Computed values

Calculations on interstitial boron (B_i) in rock-salt PbSe with r2SCAN+rVV10 yield a distance from the B atom to its nearest neighbour, Se (charge +3) of 2.12 Å and a distance from the B atom to its nearest neighbour, Se (charge +1) of 2.06 Å.